formula & symmetry & system & method & remark & result \\
\hline
Si₅GeP₈ & Cc & - & r2SCAN & doubtful & average electronic part of the relative permittivity 11.97; zero-frequency electronic refractive index (directional average) 3.460 \\
LiCu₃SSe & P3m1 & - & r2SCAN & doubtful & average electronic part of the relative permittivity 7.170; zero-frequency electronic refractive index (directional average) 2.678 \\
MgCd5Te6 & R3 & - & PBEsol & doubtful & average electronic part of the relative permittivity 7.940; zero-frequency electronic refractive index (directional average) 2.818 \\
MgZn₄Te₂Se₃ & P1 & - & r2SCAN & - & average electronic part of the relative permittivity 6.473; zero-frequency electronic refractive index (directional average) 2.544 \\
NaScBi₂O₆ & R3 & - & r2SCAN & doubtful & average electronic part of the relative permittivity 5.853; zero-frequency electronic refractive index (directional average) 2.419 \\
CsTaTeO₆ & P312 & - & AM05 & - & average electronic part of the relative permittivity 3.313; zero-frequency electronic refractive index (directional average) 1.820; ne − no -0.328 \\
LuHOSe & P2₁/m & - & r²SCAN+D3(BJ) & - & average electronic part of the relative permittivity 5.125; zero-frequency electronic refractive index (directional average) 2.264 \\
Cu₂InGaO₄ & C2/m & - & PBEsol & doubtful & average electronic part of the relative permittivity 5.670; isotropic average of the lattice thermal conductivity tensor at room temperature 15.68 W/m·K; directionally averaged lattice thermal conductivity at room temperature without isotope scattering 15.81 W/m·K; zero-frequency electronic refractive index (directional average) 2.381 \\
TlIn4I2Br3 & Imm2 & - & r2SCAN & - & average electronic part of the relative permittivity 6.023; zero-frequency electronic refractive index (directional average) 2.454 \\
LaYO₂H₂ & P-4m2 & 2/2 SL & SG4 & - & average electronic part of the relative permittivity 5.009; zero-frequency electronic refractive index (directional average) 2.238; ne − no 0.006 \\
scandium oxybromide & P4/nmm & - & LDA & - & average electronic part of the relative permittivity 4.747; zero-frequency electronic refractive index (directional average) 2.179; ne − no -0.335 \\
BaSbO2Cl & Cmcm & - & r²SCAN+D3(BJ)-ATM & - & average electronic part of the relative permittivity 3.805; zero-frequency electronic refractive index (directional average) 1.950 \\
SrCa₄O₅ & C2/m & - & r²SCAN+D4 & - & average electronic part of the relative permittivity 3.528; zero-frequency electronic refractive index (directional average) 1.878 \\
rubidium hydrosulfide & P2₁/m & - & SOGGA & - & average electronic part of the relative permittivity 2.845; zero-frequency electronic refractive index (directional average) 1.687 \\
Mg₃ZnSTe₃ & R3m & - & AM05 & - & average electronic part of the relative permittivity 5.904; zero-frequency electronic refractive index (directional average) 2.430; ne − no -0.039 \\
BeCdZn₂O₄ & R3m & - & r2SCAN & doubtful & average electronic part of the relative permittivity 4.649; zero-frequency electronic refractive index (directional average) 2.156 \\
Cd2BrCl5 & C2 & - & PBEsol & - & average electronic part of the relative permittivity 2.980; zero-frequency electronic refractive index (directional average) 1.726 \\
AuBSe₂ & I-42d & - & SOGGA11 & doubtful & average electronic part of the relative permittivity 12.53; zero-frequency electronic refractive index (directional average) 3.540 \\
SnC & P3m1 & - & r²SCAN+D3(BJ)-ATM & doubtful & average electronic part of the relative permittivity 9.360; zero-frequency electronic refractive index (directional average) 3.059 \\
Cd₆STe₅ & C222 & - & PBEsol & doubtful & average electronic part of the relative permittivity 8.824; isotropic average of the lattice thermal conductivity tensor at room temperature 3.691 W/m·K; directionally averaged lattice thermal conductivity at room temperature without isotope scattering 3.729 W/m·K; zero-frequency electronic refractive index (directional average) 2.970 \\
CuAl2S3Br & Cm & - & r2SCAN & - & average electronic part of the relative permittivity 4.812; zero-frequency electronic refractive index (directional average) 2.194 \\
CaPtH₂ & R-3m & - & PBEsol & doubtful & average electronic part of the relative permittivity 13.45; zero-frequency electronic refractive index (directional average) 3.668 \\
Al2CF2 & P-3m1 & - & LDA & doubtful & average electronic part of the relative permittivity 3.730; zero-frequency electronic refractive index (directional average) 1.931 \\
Ba₂AgP & R-3m & - & PBEsol & doubtful & average electronic part of the relative permittivity 11.17; zero-frequency electronic refractive index (directional average) 3.342 \\
Cs₃Rb₂LiSb₂ & R-3m & - & N12 & doubtful & average electronic part of the relative permittivity 7.835; zero-frequency electronic refractive index (directional average) 2.799 \\
K₂HgBr₃Cl & Cm & - & EV93 & - & average electronic part of the relative permittivity 3.150; zero-frequency electronic refractive index (directional average) 1.775 \\
Ag₂ZnSiSe₂S₂ & Pc & - & r2SCAN & - & average electronic part of the relative permittivity 6.318; zero-frequency electronic refractive index (directional average) 2.514 \\
NaCuC₂ & P4/mmm & biaxially strained by +2% in the (110) plane & r2SCAN & doubtful & average electronic part of the relative permittivity 4.339; zero-frequency electronic refractive index (directional average) 2.083 \\
Sr₂As₂O₂Se₃ & C2/m & - & PBEsol & doubtful & average electronic part of the relative permittivity 12.52; zero-frequency electronic refractive index (directional average) 3.538 \\
AlGeP & Cm & - & PBEsol & doubtful & average electronic part of the relative permittivity 11.47; zero-frequency electronic refractive index (directional average) 3.387 \\
Ag2Hg2P2Se7S & P1 & - & r2SCAN & - & average electronic part of the relative permittivity 8.100; zero-frequency electronic refractive index (directional average) 2.846 \\
InAlGaP3 & Cc & - & r²SCAN+D3(BJ)-ATM & - & average electronic part of the relative permittivity 8.733; zero-frequency electronic refractive index (directional average) 2.955 \\